Compound	Space group	System	Theory	Remark	Result
initially bare TiN(100), with N replaced by 3 F at 1.4 per nm²	-	recoil ejection of F from the surface, fluorine at a depth of 2.01 Å from the slab's highest atom, attached through 5 F–Ti bonds, recoiling perpendicularly outward, 0 K, 0.71 nm² cell	r2SCAN molecular dynamics	not checked against measurements; the fragment may still share charge with the slab where its flight was stopped; from the kinematics of one elastic head-on hit from behind, so not a sputtering threshold	E_min for He ions to deliver the threshold recoil 17.1 eV; E_min for Ne ions to deliver the threshold recoil 9.86 eV; E_min for Ar ions to deliver the threshold recoil 11.3 eV; E_min for Kr ions to deliver the threshold recoil 16.3 eV; E_min for Xe ions to deliver the threshold recoil 22.3 eV; minimum electron kinetic energy needed to reach the recoil threshold 79.2 keV
beta-Ga2O3	-	rhenium-for-gallium substitution (Re_Ga), charge +1, spin 3/2, on the Ga site with 6 O at a mean 2.00 Å, about Cs symmetry, nucleus: Ga with 4 O at 1.82 to 1.89 Å, 3.37 Å from the atom with the most spin	HSE	the isotropic part lacks core polarization	smallest-magnitude principal value of the ⁶⁹Ga hyperfine tensor 15.2 MHz; gallium-69 hyperfine parameter along the principal axis of second-strongest coupling 15.3 MHz; ⁶⁹Ga principal hyperfine coupling constant (largest in magnitude) 18.5 MHz
baddeleyite-type HfO2	-	carbon–lanthanum complex (C_O–La_Hf), O site, CN = 4 (Hf), d_avg = 2.20 Å, M = 1 μB (q = -2), 0 μB (q = -3), metastable at q = -3	HISS	the pair isn't bound at some charges; the host also self-traps holes; such values missed their lab check	vertical optical emission energy, defect to valence band, charge -3 before capture 3.69 eV; vertical photoionisation energy for hole release from charge state -2 5.70 eV
monoclinic ZrO2	P21/c	tantalum–yttrium complex (Ta_Zr–Y_Zr), charge 0, atom: Ta with 7 O at 1.91 to 2.22 Å, part of the defect	r²SCAN	-	ground-state q_Bader(Ta) 2.92 e
Mg-substituted Si3Ge (P-4m2, 2.08% of Si atoms replaced, dopant density 7.5×10²⁰ cm⁻³)	-	ordered (non-random) alloy, ordered array of neutral dopants, site adjacent to 2 Si and 2 Ge atoms, undoped-host r2SCAN cell, site point group C2v, SOC off	r²SCAN	not checked against measurements; its carriers are neither clearly free nor bound	host-core-aligned shift of the conduction band minimum (CBM) with doping 0.069 eV; unfolded spectral weight of the conduction band minimum 92 %; fraction of the conduction band edge state on magnesium 0.6 %
amorphous InGaZnO_x (In/Ga/Zn molar ratio 3/1/1)	-	Zn atom (neighbours O at 1.94, 2.01 and 2.05 Å; H at 1.64 Å; nearest metal In at 3.10 Å; 1.64 Å from the defect) at an O vacancy with one H 4.0 Å away (charge -1; as H on metal; the missing O was bonded to 2 In and 2 Zn; the metals nearest to the vacant site are Ga at 1.6 Å, In at 1.6 Å, Zn at 2.1 Å, Ga at 3.2 Å and Zn at 3.4 Å)	r2SCAN ΔSCF	not checked against measurements; a learned potential made the glass; it may ionize in a larger cell; metals trap two of the electrons, and in HSE06 such forms are almost never as stable as charge +1; without the cell's charged background, about 0.2 eV higher per unit of positive charge	Zn 2p core-level binding energy shift relative to the Zn average in the defect-free film -0.19 eV
CdTe:As (F-43m, N_As = 9.0×10²⁰ cm⁻³, 6.25% of Te sites)	-	neutral dopants in a periodic supercell, lattice constants fixed at the undoped r2SCAN+rVV10 values, without SOC	LAK on r2SCAN geometries	not checked against measurements	E_V(doped) − E_V(undoped) with the host cores aligned 0.125 eV; retained spectral weight at the valence band maximum (VBM) 94 %; percentage contribution of arsenic to the valence band maximum (VBM) 8.6 %; host-core-aligned shift of the conduction band minimum (CBM) with doping 0.028 eV; unfolded spectral weight of the conduction band minimum 100 %; fraction of the conduction band edge state on arsenic 3.0 %
transgranular (lattice) diffusion of O in fcc Ir	-	-	GGA-PBEsol	the same calculation in r2SCAN missed its lab check	energy of substitutional O relative to the lowest-energy O configuration there 0.00 eV; interstitial oxygen energy relative to the most stable oxygen state there 0.30 eV
sapphire (Al2O3)	-	gold at an interstitial site (Au_i), charge 0, spin 1/2, about C1 symmetry, nucleus: Al with 5 O at 1.79 to 1.95 Å, 2.28 Å from the atom with the most spin	DD-PBE0 on HSE06 geometries	this charge is never the stable one; the isotropic part lacks core polarization	²⁷Al isotropic hyperfine coupling constant 141 MHz; ²⁷Al dipolar hyperfine coupling b (A_∥ = a_iso + 2b) 8.69 MHz
protonolysis channel of the gas-phase RhCl3 + CH3CH(CH3)OH reaction leading to Rh(CH3CH(CH3)O)Cl2 + HCl	-	-	ωB97X-D3(BJ)	a ground state's spin is unsure	length of the reacting Rh–Cl bond in the first reactant 2.16 Å; Mayer bond index for the Rh-Cl bond that reacts in the first reactant 1.09; Hirshfeld atomic charge on rhodium in reactant 1 0.47 e
single-atom Ir on monolayer h-BN	-	-	r2SCAN+rVV10	this method missed its lab check on barriers; the search for paths was incomplete; functionals disagree on its spin	hopping barrier along the easiest diffusion direction 0.171 eV
IrSi	Pnma	copper-for-silicon substitution (Cu_Si)	RPBE on r2SCAN geometries	not checked against measurements	solution energy of Cu relative to bulk Cu and bulk Si 2.49 eV
InN	P63mc	wurtzite structure, in tension along [0001], other stresses relaxed	r²SCAN	-	minimum acoustic wave modulus ρv_min² (15% strain in tension) 25.8 GPa
amorphous InGaZnO_x (In/Ga/Zn molar ratio 3/2/1)	-	Zn atom (bonded to 4 O; 3.18 Å from the defect) at an O vacancy with two H 2.1 and 4.1 Å away (charge +2; as one H on metal and a hydroxyl; the missing O was bonded to 1 In and 2 Ga; the metals nearest to the vacant site are Ga at 2.4 Å, In at 2.5 Å, Ga at 2.6 Å, In at 3.2 Å and In at 3.3 Å)	HSE06 on r2SCAN geometries	such values missed their lab check; a learned potential made the glass	C_Q(⁶⁷Zn) 18.3 MHz
Si-Si bond oxidation in an aqueous medium with HO2⁻ as the oxidant (silicon represented by a Si(SiH3)F2-SiH3 cluster)	-	stepwise oxidative pathway, 1 M etchant, 4 added explicit waters	r2SCAN-D4/SMD//B3LYP-D4	this method missed its lab check; a deeper minimum may come first, from which it would be higher	free energy of activation ΔG_act (25 °C, max. rise from reactants or any prior minimum) 19.6 kJ mol⁻¹; log10 of the Eyring rate constant per bond (s⁻¹) at 25 °C and 1 M etchant 9.4
Mo	Im-3m	brittle cleavage along a (100) sheet of Ru solutes occupying Mo lattice sites, 2.52 Ru atoms/nm² (1 per 4 primitive surface cells), charge-neutral supercell, cleaved between atomic layers 1.58 Å apart	r²SCAN	r2SCAN probably overstates the clean faces' magnetism	cohesive stress at a rigid separation of 0.25 Å 28.0 GPa; cohesive stress at a rigid separation of 0.45 Å 37.4 GPa; cohesive stress at a rigid separation of 0.65 Å 40.4 GPa; cohesive stress at a rigid separation of 0.9 Å 38.3 GPa; cohesive stress at a rigid separation of 1.4 Å 27.5 GPa; cohesive stress at a rigid separation of 2.2 Å 12.2 GPa